HSE06 on r2SCAN geometries predicts that an O atom (bonded to 4 In; 3.88 Å from the defect) at interstitial H (charge -1; as H on metal; nearest metals In at 1.9 Å, In at 2.0 Å, In at 2.7 Å, In at 2.9 Å and In at 3.5 Å) in amorphous In-Ga-Zn oxide (In:Ga:Zn = 4:1:1) (remark: such values missed their lab check; a learned potential made the glass; usually not the lowest form at this charge; the sign means little, as η is near 1) has a quadrupole coupling C_Q of ¹⁷O of 1.55 MHz.
LAK on r2SCAN geometries gives an O atom (bonded to 4 Ga; to 3 Ga without the defect; 3.01 Å from the defect) at interstitial H (charge +1; as a hydroxyl; nearest metals Ga at 2.4 Å, Ga at 2.5 Å, Ga at 2.8 Å, Ga at 3.0 Å and Ga at 3.1 Å) in amorphous form of Ga2O3 (remark: such values missed their lab check; a learned potential made the glass; includes a lasting rearrangement of the glass) a quadrupole coupling C_Q of ¹⁷O of -4.16 MHz.
r²SCAN gives an O atom (bonded to 2 Ga and 1 Zn; 3.19 Å from the defect) at interstitial H (charge +1; as a hydroxyl; nearest metals Zn at 2.3 Å, Ga at 2.6 Å, Ga at 2.6 Å, Zn at 2.6 Å and Zn at 2.7 Å) in amorphous oxide of Ga and Zn in the atomic ratio 1:1 (remark: such values missed their lab check; a learned potential made the glass) a quadrupole coupling C_Q of ¹⁷O of 6.24 MHz and a field-gradient asymmetry η of 0.46.
LAK on r2SCAN geometries predicts that an O atom (bonded to 2 In and 1 Zn; 3.92 Å from the defect) at interstitial H (charge -1; as a hydroxyl; nearest metals Zn at 2.5 Å, Zn at 2.5 Å, Zn at 2.7 Å, Ga at 2.8 Å and In at 3.1 Å) in non-crystalline In–Ga–Zn oxide with [In]:[Ga]:[Zn] = 1:1:2 (remark: such values missed their lab check; a learned potential made the glass; it may ionize in a larger cell; metals trap two of the electrons, and in HSE06 such forms are almost never as stable as charge +1; includes a lasting rearrangement of the glass) has a quadrupole coupling C_Q of ¹⁷O of 3.46 MHz.
HSE06 on r2SCAN geometries gives an O atom (bonded to 3 In at 2.06 to 2.13 Å) in amorphous oxide of In and Zn in the atomic ratio 2:1 (undefected host, quenched structure no. 3) (remark: such values missed their lab check; a learned potential made the glass) a quadrupole coupling C_Q of ¹⁷O of 5.87 MHz.
HSE06 on r2SCAN geometries predicts that an O atom (bonded to 4 In; 3.77 Å from the defect) at interstitial H (charge -1; as H on metal; nearest metals In at 1.7 Å, In at 2.5 Å, In at 3.1 Å, In at 3.3 Å and In at 3.4 Å) in amorphous In-Zn oxide (In:Zn = 5:1) (remark: such values missed their lab check; a learned potential made the glass; usually not the lowest form at this charge; includes a lasting rearrangement of the glass) has a quadrupole coupling C_Q of ¹⁷O of 1.88 MHz.
HSE06 on r2SCAN geometries predicts that an O atom (of a hydroxyl; neighbours In at 2.14 Å (which has 6 O), In at 2.40 Å (5 O); H at 0.988 Å; 0.99 Å from the defect) at an O vacancy holding two H (charge +2; as one H on metal and a hydroxyl; the missing O was bonded to 2 In and 1 Ga; nearest metals Ga at 1.8 Å, In at 2.3 Å, In at 2.4 Å, Zn at 3.4 Å and Zn at 3.7 Å) in non-crystalline In–Ga–Zn oxide with [In]:[Ga]:[Zn] = 5:1:6 (remark: such values missed their lab check; a learned potential made the glass; the sign means little, as η is near 1) has a quadrupole coupling C_Q of ¹⁷O of 5.16 MHz and a field-gradient asymmetry η of 0.79.
HSE06 on r2SCAN geometries predicts that an O atom (bonded to 2 In and 1 Ga; 3.00 Å from the defect) at interstitial H (charge -1; as H on metal; nearest metals Ga at 1.6 Å, In at 2.5 Å, In at 2.8 Å, In at 3.0 Å and Ga at 3.2 Å) in amorphous oxide of In and Ga in the atomic ratio 2:1 (remark: such values missed their lab check; a learned potential made the glass; usually not the lowest form at this charge) has a quadrupole coupling C_Q of ¹⁷O of 4.83 MHz.
r²SCAN gives an O atom (bonded to 4 In; 3.32 Å from the defect) at two interstitial H from a split H2 (charge 0; as one H on metal and a hydroxyl; the metals nearest to either H are In at 1.9 Å, In at 2.1 Å, In at 2.6 Å, In at 2.6 Å and In at 3.1 Å) in amorphous form of In2O3 (remark: such values missed their lab check; a learned potential made the glass; includes a lasting rearrangement of the glass; the sign means little, as η is near 1) a quadrupole coupling C_Q of ¹⁷O of 1.76 MHz and a field-gradient asymmetry η of 0.97.
r²SCAN predicts that an O atom (of a hydroxyl; neighbours Ga at 1.89 Å (which has 4 O), Zn at 2.03 Å (4 O); H at 0.969 Å; 0.97 Å from the defect) at interstitial H (charge -1; as a hydroxyl; nearest metals Ga at 2.5 Å, Zn at 2.6 Å, Ga at 2.7 Å, Zn at 2.7 Å and Zn at 2.7 Å) in amorphous Ga-Zn oxide (Ga:Zn = 1:2) (remark: such values missed their lab check; a learned potential made the glass; metals trap two of the electrons, and in HSE06 such forms are almost never as stable as charge +1; the sign means little, as η is near 1) has a quadrupole coupling C_Q of ¹⁷O of -6.55 MHz and a field-gradient asymmetry η of 0.92.
LAK on r2SCAN geometries predicts that an O atom (bonded to 4 In; to 2 In and 1 Ga without the defect; 2.11 Å from the defect) at an O vacancy with one H 3.9 Å away (charge -1; as H on metal; the missing O was bonded to 2 In and 1 Ga; the metals nearest to the vacant site are In at 1.6 Å, In at 2.0 Å, In at 2.9 Å, In at 3.5 Å and Ga at 3.5 Å) in amorphous InGaZnO4 of low density (5.24 g/cm³) (remark: such values missed their lab check; a learned potential made the glass; metals trap two of the electrons, and in HSE06 such forms are almost never as stable as charge +1) has a quadrupole coupling C_Q of ¹⁷O of 2.58 MHz.
LAK on r2SCAN geometries gives an O atom (bonded to 3 In and 1 Ga; 2.91 Å from the defect) at an O vacancy (charge +2; the missing O was bonded to 3 In and 1 Ga; nearest metals In at 2.3 Å, In at 2.4 Å, Ga at 2.4 Å, In at 2.5 Å and Ga at 3.7 Å) in non-crystalline In–Ga–Zn oxide with [In]:[Ga]:[Zn] = 3:2:1 (remark: such values missed their lab check; a learned potential made the glass; the sign means little, as η is near 1) a quadrupole coupling C_Q of ¹⁷O of 1.21 MHz.
HSE06 on r2SCAN geometries predicts that an O atom (bonded to 2 In and 2 Zn at 1.91 to 2.42 Å) in amorphous oxide of In and Zn in the atomic ratio 1:1 (undefected host, quenched structure no. 7) (remark: such values missed their lab check; a learned potential made the glass) has a quadrupole coupling C_Q of ¹⁷O of 2.63 MHz.
HSE06 on r2SCAN geometries predicts that an O atom (bonded to 3 Ga; 2.84 Å from the defect) at an O vacancy with one H 3.2 Å away (charge -1; as H on metal; the missing O was bonded to 3 Ga; the metals nearest to the vacant site are Ga at 1.6 Å, In at 1.8 Å, Ga at 2.1 Å, Ga at 3.1 Å and Ga at 3.4 Å) in amorphous oxide of In and Ga in the atomic ratio 1:5 (remark: such values missed their lab check; a learned potential made the glass; metals trap two of the electrons, and in HSE06 such forms are almost never as stable as charge +1) has a quadrupole coupling C_Q of ¹⁷O of 6.84 MHz.
LAK on r2SCAN geometries gives an O atom (bonded to 2 In and 1 Ga; 3.44 Å from the defect) at interstitial H (charge +1; as a hydroxyl; nearest metals Zn at 2.4 Å, Zn at 2.5 Å, Zn at 2.7 Å, Zn at 2.8 Å and Ga at 3.1 Å) in non-crystalline In–Ga–Zn oxide with [In]:[Ga]:[Zn] = 3:1:2 (remark: such values missed their lab check; a learned potential made the glass) a quadrupole coupling C_Q of ¹⁷O of 3.07 MHz.
LAK on r2SCAN geometries gives an O atom (bonded to 3 Ga; 2.96 Å from the defect) at an O vacancy (charge 0; the missing O was bonded to 2 Ga and 1 Zn; nearest metals Ga at 1.7 Å, Zn at 1.7 Å, Ga at 2.4 Å, Ga at 3.2 Å and Ga at 3.5 Å) in amorphous oxide of Ga and Zn in the atomic ratio 2:1 (remark: such values missed their lab check; a learned potential made the glass) a quadrupole coupling C_Q of ¹⁷O of 5.11 MHz.
LAK on r2SCAN geometries predicts that an O atom (bonded to 4 Zn; 3.45 Å from the defect) at an O vacancy (charge +2; the missing O was bonded to 1 In and 3 Zn; nearest metals Zn at 2.1 Å, Zn at 2.1 Å, In at 2.5 Å, Zn at 2.8 Å and In at 3.3 Å) in amorphous In-Zn oxide (In:Zn = 1:3) (remark: such values missed their lab check; a learned potential made the glass) has a quadrupole coupling C_Q of ¹⁷O of -1.77 MHz.
LAK on r2SCAN geometries gives an O atom (bonded to 3 In; 2.96 Å from the defect) at an O vacancy holding one H (charge -1; as H on metal; the missing O was bonded to 4 In; nearest metals In at 2.0 Å, In at 2.0 Å, In at 2.5 Å, In at 2.5 Å and Zn at 3.4 Å) in non-crystalline In–Ga–Zn oxide with [In]:[Ga]:[Zn] = 10:1:1 (remark: such values missed their lab check; a learned potential made the glass; it may ionize in a larger cell; metals trap two of the electrons, and in HSE06 such forms are almost never as stable as charge +1) a quadrupole coupling C_Q of ¹⁷O of 5.44 MHz.
r²SCAN predicts that an O atom (bonded to 1 In, 2 Ga and 1 Zn; 3.40 Å from the defect) at interstitial H (charge +1; as a hydroxyl; nearest metals Ga at 2.6 Å, Ga at 2.6 Å, In at 2.7 Å, Zn at 2.8 Å and Ga at 2.8 Å) in non-crystalline In–Ga–Zn oxide with [In]:[Ga]:[Zn] = 2:3:1 (remark: such values missed their lab check; a learned potential made the glass; includes a lasting rearrangement of the glass) has a quadrupole coupling C_Q of ¹⁷O of 2.23 MHz and a field-gradient asymmetry η of 0.77.
HSE06 on r2SCAN geometries gives an O atom (bonded to 1 In and 3 Zn at 1.91 to 2.10 Å) in non-crystalline In–Ga–Zn oxide with [In]:[Ga]:[Zn] = 1:1:4 (undefected host, quenched structure no. 6) (remark: such values missed their lab check; a learned potential made the glass) a quadrupole coupling C_Q of ¹⁷O of 3.67 MHz.
HSE06 on r2SCAN geometries predicts that an O atom (bonded to 1 In and 3 Zn; 3.32 Å from the defect) at an O vacancy with one H 2.6 Å away (charge -1; as H on metal; the missing O was bonded to 2 In and 1 Zn; the metals nearest to the vacant site are Zn at 1.7 Å, In at 1.7 Å, In at 1.9 Å, In at 3.2 Å and Zn at 3.7 Å) in amorphous oxide of In and Zn in the atomic ratio 1:2 (remark: such values missed their lab check; a learned potential made the glass; metals trap two of the electrons, and in HSE06 such forms are almost never as stable as charge +1) has a quadrupole coupling C_Q of ¹⁷O of -3.06 MHz.
LAK on r2SCAN geometries predicts that an O atom (neighbours Ga at 1.84 Å (which has 4 O), Zn at 1.92 Å (4 O), Zn at 2.04 Å (4 O), Zn at 2.39 Å (4 O); 2.91 Å from the defect) at an O vacancy holding one H (charge -1; as H on metal; the missing O was bonded to 1 In, 1 Ga and 1 Zn; nearest metals Ga at 1.5 Å, Zn at 1.9 Å, In at 2.0 Å, Zn at 3.4 Å and Zn at 3.7 Å) in non-crystalline In–Ga–Zn oxide with [In]:[Ga]:[Zn] = 2:1:2 (remark: such values missed their lab check; a learned potential made the glass; it may ionize in a larger cell; metals trap two of the electrons, and in HSE06 such forms are almost never as stable as charge +1) has a quadrupole coupling C_Q of ¹⁷O of -3.50 MHz and a field-gradient asymmetry η of 0.38.
r²SCAN gives an O atom (bonded to 3 Ga; 2.79 Å from the defect) at an O vacancy holding two H (charge 0; as two H on metals; the missing O was bonded to 3 Ga; nearest metals Ga at 1.9 Å, Ga at 2.1 Å, Ga at 2.6 Å, Ga at 3.0 Å and Ga at 3.4 Å) in amorphous oxide of Ga and Zn in the atomic ratio 5:1 (remark: such values missed their lab check; a learned potential made the glass) a quadrupole coupling C_Q of ¹⁷O of 4.83 MHz and a field-gradient asymmetry η of 0.62.
r²SCAN predicts that an O atom (bonded to 1 In, 1 Ga and 2 Zn; to 1 In, 1 Ga and 1 Zn without the defect; 2.68 Å from the defect) at an O vacancy (charge 0; the missing O was bonded to 1 In and 2 Ga; nearest metals Ga at 1.1 Å, Ga at 1.7 Å, In at 2.6 Å, In at 3.0 Å and Zn at 3.3 Å) in non-crystalline In–Ga–Zn oxide with [In]:[Ga]:[Zn] = 2:1:1 (remark: such values missed their lab check; a learned potential made the glass) has a quadrupole coupling C_Q of ¹⁷O of 2.93 MHz and a field-gradient asymmetry η of 0.43.
HSE06 on r2SCAN geometries predicts that an O atom (of a hydroxyl; neighbours Ga at 1.98 Å (which has 5 O), In at 2.29 Å (6 O); H at 0.966 Å; 0.97 Å from the defect) at interstitial H (charge -1; as a hydroxyl; nearest metals Ga at 2.4 Å, Ga at 2.4 Å, Ga at 2.5 Å, In at 2.6 Å and Ga at 2.8 Å) in non-crystalline In–Ga–Zn oxide with [In]:[Ga]:[Zn] = 1:4:1 (remark: such values missed their lab check; a learned potential made the glass; metals trap two of the electrons, and in HSE06 such forms are almost never as stable as charge +1; includes a lasting rearrangement of the glass) has a quadrupole coupling C_Q of ¹⁷O of -6.77 MHz and a field-gradient asymmetry η of 0.56.
LAK on r2SCAN geometries gives an O atom (bonded to 3 In and 1 Ga; 3.76 Å from the defect) at interstitial H (charge -1; as H on metal; nearest metals In at 1.8 Å, In at 2.0 Å, Ga at 3.2 Å, Zn at 3.3 Å and Ga at 3.5 Å) in non-crystalline In–Ga–Zn oxide with [In]:[Ga]:[Zn] = 3:1:1 (remark: such values missed their lab check; a learned potential made the glass; usually not the lowest form at this charge) a quadrupole coupling C_Q of ¹⁷O of -2.41 MHz.
r²SCAN gives an O atom (bonded to 4 Zn at 1.93 to 2.01 Å) in amorphous oxide of Ga and Zn in the atomic ratio 1:5 (undefected host, quenched structure no. 7) (remark: such values missed their lab check; a learned potential made the glass) a quadrupole coupling C_Q of ¹⁷O of -2.85 MHz and a field-gradient asymmetry η of 0.69.
HSE06 on r2SCAN geometries gives an O atom (bonded to 1 Ga and 3 Zn at 1.87 to 2.24 Å) in amorphous In-Ga-Zn oxide (In:Ga:Zn = 1:3:6) (defect-free, quenched sample 7) (remark: such values missed their lab check; a learned potential made the glass; the sign means little, as η is near 1) a quadrupole coupling C_Q of ¹⁷O of 3.16 MHz.
HSE06 on r2SCAN geometries gives an O atom (bonded to 3 In and 1 Ga; 2.67 Å from the defect) at interstitial H (charge -1; as H on metal; nearest metals Ga at 1.6 Å, Ga at 2.7 Å, Zn at 2.7 Å, Zn at 3.0 Å and Zn at 3.3 Å) in amorphous In-Ga-Zn oxide (In:Ga:Zn = 1:2:1) (remark: such values missed their lab check; a learned potential made the glass; usually not the lowest form at this charge) a quadrupole coupling C_Q of ¹⁷O of 2.96 MHz.
HSE06 on r2SCAN geometries gives an O atom (bonded to 2 In and 2 Ga; 2.77 Å from the defect) at an O vacancy holding one H (charge +1; as H on metal; the missing O was bonded to 3 In; nearest metals In at 2.2 Å, In at 2.5 Å, In at 2.6 Å, In at 2.8 Å and Ga at 3.0 Å) in amorphous oxide of In and Ga in the atomic ratio 3:1 (remark: such values missed their lab check; a learned potential made the glass) a quadrupole coupling C_Q of ¹⁷O of 3.44 MHz.
HSE06 on r2SCAN geometries gives an O atom (bonded to 3 In and 1 Zn; 2.49 Å from the defect) at interstitial H (charge +1; as a hydroxyl; nearest metals Zn at 2.4 Å, In at 2.5 Å, Zn at 2.7 Å, In at 2.7 Å and Ga at 3.0 Å) in non-crystalline In–Ga–Zn oxide with [In]:[Ga]:[Zn] = 2:1:3 (remark: such values missed their lab check; a learned potential made the glass; includes a lasting rearrangement of the glass) a quadrupole coupling C_Q of ¹⁷O of 2.89 MHz.